First-principles data

loss of one H atom from adsorbed CH₃CH(CH₃)CH₃ to the Ru(101̄5) surface, leaving CH₃C(CH₃)CH₃* and H* by optB88-vdW//rev-vdW-DF2 (remark: the same calculation in rev-vdW-DF2 missed its lab check) → activation barrier from the adsorbed reactant 0.51 eV, energy of the transition state relative to the gas-phase reactant -0.25 eV
BI₃* → BI₂* + I* on Mo(110) already carrying 23.2 × 10¹⁴ B adatoms/cm², lateral cell area: 1.12 nm² by optB88-vdW//rev-vdW-DF2 (remark: the same calculation in rev-vdW-DF2 missed its lab check on clean surfaces' barriers; an adsorbed state may be short-lived) → activation barrier from the adsorbed reactant 0.05 eV